First-principles data

Q: What does DFT-r2SCAN give for Pd3AgGe [P2_1/c]?
A: The volume per atom is 16 Å³ per atom.

Task: estimate the r²SCAN+U result for Sr3NiO5 [Pnma].
Answer: volume per atom 14 Å³ per atom

Q: What does r²SCAN+U give for NiCo2F8 [P1]?
A: The volume per atom is 13 Å³ per atom.

Q: What does DFT-r2SCAN give for RbFeSe2 [C2/c]?
A: The volume per atom is 30 Å³ per atom.